DFT results

orthorhombic Al2InSc2N5 (space group #44), (010) slab, 8.8 Å film
functional: optPBE-vdW
ionization potential: 4.38 eV